First-principles data

At the SevenNet-0 (machine-learned potential) level, Y3PtAl3Si2 (space group P-62m) shows a K0 of 85 GPa.
According to SevenNet-l3i5 (machine-learned potential), MgCeCo2P2 (space group P-3m1) has a K0 of 131 GPa.
According to GGA-PBEsol, NbIrGa (space group P-62m) has a K0 of 233 GPa.
According to GGA-PBEsol, orthorhombic VWMoSi6 (space group Fmm2) has a K0 of 212 GPa.
At the LDA level, cubic Ca4Ru (space group Pm-3m) shows a K0 of 36 GPa.
At the HSE06 level, rhombohedral GaAlNP (space group R3m) shows a K0 of 121 GPa.
According to PET-OMat-S (machine-learned potential), WRuAg2 (space group Amm2) has a K0 of 127 GPa.
According to GGA-PBEsol, hexagonal Zr3PtNi2Zn3 (space group P-62m) has a K0 of 152 GPa.
According to GGA-PBEsol, monoclinic NaLiZnSiSe4 (space group Pc) has a K0 of 34 GPa.
According to GGA-PBEsol, hexagonal Ta5MoN6 (space group P-6) has a K0 of 325 GPa.
At the rigid-ion Morse (force field) level, Mg6ZnO7 (space group R-3m) shows a K0 of 171 GPa.
At the PET-MAD-S 1.6 (machine-learned potential) level, Al2SnGeSe3S (space group Cm) shows a K0 of 33 GPa.
According to rVV10, trigonal ordered ReS0.5Se1.5 (space group P-3m1) has a K0 of 48 GPa.
According to GGA-PBEsol, tetragonal AlGe2Sb (space group I-42d) has a K0 of 57 GPa.
At the MACE-MPA-0 (machine-learned potential) level, tetragonal BeZn2CdTe4 (space group P-42m) shows a K0 of 47 GPa.
According to SG4, cubic strontium hexafluorozirconate (space group Fm-3m) has a K0 of 49 GPa.
At the GGA-PBEsol level, In3Al3PN5 (space group P3m1) shows a K0 of 134 GPa.
According to GGA-PBEsol, MgAu2Ga (space group P4/mmm) has a K0 of 105 GPa.
According to MACE-MPA-0 (machine-learned potential), cubic NaMgRhH6 (space group F-43m) has a K0 of 52 GPa.
According to r²SCAN, Cu3Au-type ScIr3 has a K0 of 265 GPa.
According to GGA-PBEsol, rhombohedral ordered In0.75Al0.25P0.75Sb0.25 (space group R3m) has a K0 of 61 GPa.
At the GGA-PBEsol level, tetragonal Ti5WCu2 (space group I4/mmm) shows a K0 of 147 GPa.
According to B3LYP, Ti2Hf5C7 (space group R3m) has a K0 of 159 GPa.
At the HSE06 level, Ga3Al5 (space group Cmmm) (remark: doubtful: it relaxed to a cell whose proportions differ from the given one's by over 8%) shows a K0 of 68 GPa.